hybrid DFT (HSE06) gives the Ge–O complex (Ge_{Al}–Oᵢ) in alpha-Al₂O₃ (No. 167) (charge 0, spin 1/2, about C1 symmetry, nucleus: Al with 7 O at 1.87 to 2.12 Å, 2.01 Å from the atom with the most spin) (remark: this charge is never the stable one; the isotropic part lacks core polarization) an a_iso(²⁷Al) of -28.5 MHz and a ²⁷Al anisotropic hyperfine constant b (A∥ = a + 2b) of -0.74 MHz. RPBE ΔSCF on r2SCAN+rVV10 geometries gives an O atom (bonded to C, and to Ta of the surface) of intact adsorbed CF3COOH on bare, distorted (100) surface of cubic TaN (coverage 0.65 per nm²) (remark: not checked against measurements; the thin slab distorts; the surface is metastable, as it has a lower form; the slab is probably too thin, so it may be 0.4 eV off) an O 1s binding energy shift relative to O bonded to C in gas-phase CF₃COOH (work function of the adsorbate-free surface added) of -4.96 eV. rev-vdW-DF2//r2SCAN+rVV10 gives the etch step COF2(g) → COF (on 1 Ge) + F (on 1 Ge) (COF2 breaking its C-F bond) on bare Ge(111), with adatoms and rest atoms (2×2) (1.66 nm² cell) (remark: not checked against measurements) a reactant adsorption energy (negative if bound) of -0.21 eV and an E(product) − E(separated reactants) of -1.33 eV. HSE06 ΔSCF on r2SCAN+rVV10 geometries predicts that a C atom (bonded to 3 H and N; one of 8 alike) of intact adsorbed Zr(NMe2)4 on NH₂- and H-passivated Si(100)-2×1 (one of each per dimer, NH₂ lining one side of the row and H the other) (coverage 0.85 per nm²) (remark: its lab check passed, but had no case like this) has a BE(C 1s) relative to E_vac of the surface prior to adsorption (single-line experimental calibration) of 289.71 eV. PBE0-D3(BJ)//ωB97X-D3(BJ) gives the gas-phase dissociative electron attachment e⁻ + VCpF → VCp⁻ + F (remark: not checked against measurements; a ground state's spin is unsure) a thermochemical threshold at 0 K of 6.11 eV. r2SCAN+rVV10 gives a lone Zr ad-atom on Os(0001) a nearest-neighbor Os distance at the saddle point of the minimum-barrier hop of 2.50 Å, a height h at the TS of the most favorable hop, above the top atom of the clean surface of 2.04 Å, an atoms-in-molecules (AIM) charge at the saddle point of the minimum-barrier hop of 1.32 e and a Hirshfeld spin moment (absolute value) of the diffusing adatom at the top of the lowest hopping barrier of 0.00 μB. optB88-vdW//rev-vdW-DF2 gives the reaction SiIN(CH3)2* → SiN(CH3)2* + I* on Si-terminated Mo5Si3(110) (remark: the same calculation in rev-vdW-DF2 missed its lab check) a reaction barrier measured from the adsorbed reactant of 0.18 eV. RPBE//rev-vdW-DF2 predicts that (CH3)2NNH2 adsorbed on Rh(111) precovered with 1.9 (EtCp) per nm² (1.57 nm² cell) (remark: the same calculation in rev-vdW-DF2 missed its lab check on clean surfaces) has a binding energy to the surface (negative if bound) of 0.01 eV. RPBE//r2SCAN+rVV10 predicts that the reaction Ga-N-H* + AlMe3 → Ga-N-AlMe2* + CH4 (next cycle's ligand exchange; following N-H* + GaMe3 → N-GaMe2* + CH4 and then N-GaMe2* + NH3 → N-GaMe(NH2)* + CH4 and then N-GaMe(NH2)* + NH3 → N-Ga(NH2)2* + CH4; the grafted Ga is bonded to one N and one NH2 of the surface) on β-Si₃N₄(0001) terminated with 6.0 NH₂ and 6.0 NH groups per nm² (1.50 nm² cell) (remark: r2SCAN+rVV10 missed its lab check on barriers) has an E(TS) − E(adsorbed reactants) of 1.41 eV, an energy of the activated complex with the isolated reactants taken as zero of 0.52 eV and a back-reaction barrier from the surface-bound products of 1.33 eV. DFT (r2SCAN) gives a Zn atom (bonded to 4 O; 2.41 Å from the defect) at interstitial H (charge -1; as a hydroxyl; nearest metals Zn at 2.4 Å, Zn at 2.4 Å, Zn at 2.6 Å, Zn at 2.8 Å and In at 2.9 Å) in amorphous indium-zinc oxide (1:5 In:Zn) (remark: such values missed their lab check; a learned potential made the glass; it may ionize in a larger cell; metals trap two of the electrons, and in HSE06 such forms are almost never as stable as charge +1) a ⁶⁷Zn quadrupole coupling C_Q (eQV_zz/h) of -18.7 MHz and an asymmetry parameter of the nuclear quadrupole interaction of 0.87. ωB97M-V//ωB97X-D3(BJ) gives gaseous SeCl(NEt2) (name: chloro(diethylamido)selenium) a proportion of Se 4p character in the vertically ionised molecular orbital of 78 %, a proportion of Cl 3p character in the vertically ionised molecular orbital of 17 % and a root-mean-square orbital radius r_rms of the electron removed by vertical ionization of 1.7 Å. rev-vdW-DF2 gives the elementary reaction HfBr₄(ads) + SiH₃(ads) → HfBr₃(ads) + SiH₃Br(ads) on the Si-terminated (210) surface of HfSi in the b < c < a setting (remark: this method missed its lab check; close to its periodic image, so may depend on the cell's size; a lower minimum lies just before the saddle) a barrier height from the separately adsorbed reactants of 1.40 eV. RPBE on rescaled r2SCAN geometries predicts that the F-O complex (off-center substitutional F at the Co site, interstitial O) in cubic Co (No. 225) (108-site supercell, 3.79 Å apart, sharing 1 host neighbour, F beside 4 Co, O beside 6 Co) (remark: not checked against measurements; may include binding to the vacancy beside F; the interaction reaches far, so further shells and periodic images may matter) has a pair binding energy (positive when binding is favorable) of -0.052 eV. r2SCAN on HSE06 geometries predicts that Zn replacing Mg (Zn_{Mg}) in cubic MgO (No. 225) (charge +1, spin 1/2, about D2h symmetry, nucleus: Mg with 6 O at 2.06 to 2.23 Å, 2.23 Å from the atom with the most spin, mean of 2 alike) (remark: the isotropic part lacks core polarization) has an isotropic hyperfine constant a(²⁵Mg) of 1.00 MHz and an axial component b of the ²⁵Mg hyperfine tensor (A∥ = A_iso + 2b) of -0.24 MHz. DFT (r2SCAN) gives a Ga atom (with a share of the trapped electrons; neighbours O at 1.88, 1.92 and 1.94 Å; nearest metal Ga at 2.56 Å; 1.84 Å from the defect) at an O vacancy holding one H (charge -1; as H on metal; the missing O was bonded to 3 Ga and 1 Zn; nearest metals Ga at 1.5 Å, Ga at 1.8 Å, Zn at 2.2 Å, Ga at 2.4 Å and Zn at 3.4 Å) in amorphous phase of In-Ga-Zn-O with 1:4:1 cation stoichiometry (remark: a learned potential made the glass; it may ionize in a larger cell; metals trap two of the electrons, and in HSE06 such forms are almost never as stable as charge +1) a sphere-projected s population difference for the same atom (defective minus defect-free) of 0.11. r2SCAN+rVV10 gives the antipolar Pbca phase of Hf₀.₂₅Zr₀.₇₅O₂ with 3.12% Ge substitution on the cation sublattice (stress-free, one quasi-random Zr24Hf7GeO64 cell) a volume per cation of 33.29 Å³. DFT (PBEsol) gives the band of the C-H stretch of CH bonded to two C and Ir (the higher in wavenumber of 2 such; 4 modes per cell) at the reacting site after the step RuCp2 → Ru(C5H5)* + C5H5* on clean Ir(111) surface (1.0 nm² cell) (remark: such values missed their lab check in r2SCAN+rVV10; the product may have lower forms) a harmonic freq. (intensity-weighted avg.) of 3092 cm⁻¹. r2SCAN on HSE06 geometries gives Ga on In's site next to Zn on In's site in bixbyite In2O3 (Ia-3) (charge 0, spin 1/2, on the In site with 6 O at a mean 2.18 Å and the In site with 6 O at a mean 2.19 Å, about C1 symmetry, nucleus: O with 1 Ga at 2.12 Å and 2 In at 2.21 to 2.31 Å, with the most spin) (remark: a lower, rearranged state exists) a nuclear quadrupole coupling constant of ¹⁷O of -11.1 MHz and a Voronoi spin population of the atom of 0.738 electrons. r2SCAN+rVV10 gives a shorted metal/ferroelectric/metal capacitor with a tetragonal PbTiO₃ (001) film (space group P4mm) between a SrO-ended SrRuO₃(001) bottom contact and a Pt(001) top contact (17 cation planes thick, ending in TiO2, cubic perovskite SrRuO3 and fcc Pt strained to fit the film, abrupt single-domain model, polarized away from the top interface, reached by spontaneous reversal from the opposite polarity, planes counted from the interface that the polarization points away from) (remark: not checked against measurements) a DOS(EF) of cation plane 1 of 0.055 per eV per cation, a DOS(EF) of cation plane 2 of 0.0055 per eV per cation, a DOS(EF) of cation plane 3 of 0.0029 per eV per cation, a DOS(EF) of cation plane 4 of 0.00012 per eV per cation, a DOS(EF) of cation plane 5 of 9.5e-05 per eV per cation and a DOS(EF) of cation plane 6 of 8.1e-06 per eV per cation. LAK on r2SCAN geometries predicts that an In atom (bonded to 4 O; 3.43 Å from the defect) at an O vacancy holding one H (charge -1; as H on metal; the missing O was bonded to 4 In; nearest metals In at 2.0 Å, In at 2.2 Å, In at 2.4 Å, In at 2.6 Å and Ga at 3.4 Å) in amorphous indium-gallium oxide (2:1 In:Ga) (remark: such values missed their lab check, which had only other elements; a learned potential made the glass; it may ionize in a larger cell; metals trap two of the electrons, and in HSE06 such forms are almost never as stable as charge +1; includes a lasting rearrangement of the glass) has a QCC C_Q for In-115 of -121 MHz. ωB97M-V/SMD//B3LYP-D4 gives the aqueous Ge(SiH₃)₃-SiH₃ + NH₂O⁻ reaction (Ge–Si cleavage, SiGe cluster model) (3 further explicit waters, etchant at 1 mol/L, direct path with no adduct) (remark: this method missed its lab check; the change with temperature is unreliable; rough, as its top isn't a saddle; ωB97M-V's barriers for Ge and SiGe are far above those from measured etch rates) an activation free energy at 80 °C (largest rise from the reactants or any earlier minimum) of 145.7 kJ/mol and a base-10 logarithm of the per-bond Eyring rate in s⁻¹ at 80 °C and an etchant concentration of 1 mol L⁻¹ of -8.7. LAK on r2SCAN geometries gives an O atom (bonded to 2 Ga and 1 Zn at 1.84 to 1.96 Å) in amorphous phase of In-Ga-Zn-O with 1:1:4 cation stoichiometry (defect-free, quenched sample 5) (remark: such values missed their lab check; a learned potential made the glass) a ¹⁷O quadrupole coupling constant (C_Q) of 4.31 MHz. HSE06-D3(BJ)//r2SCAN+rVV10 gives the reaction O-H* + Ti(OtBu)4 → O-Ti(OtBu)3* + tBuOH (first ligand exchange) on hydroxylated TiO₂ (anatase) (001), 4.7 terminal OH/nm^2 (1.28 nm² cell) (remark: not checked against measurements) an overall reaction energy, from separated reactants to separated products of -1.35 eV. DFT (r2SCAN) predicts that an O atom (bonded to 3 In and 1 Zn; 2.62 Å from the defect) at an O vacancy (charge 0; the missing O was bonded to 3 In and 1 Ga; nearest metals In at 1.7 Å, In at 2.3 Å, Ga at 2.5 Å, Ga at 2.8 Å and In at 2.8 Å) in amorphous In-Ga-Zn oxide (In:Ga:Zn = 2:3:1) (remark: such values missed their lab check; a learned potential made the glass) has a ¹⁷O quadrupole coupling constant (C_Q) of -2.60 MHz and an asymmetry parameter of the nuclear quadrupole interaction of 0.32.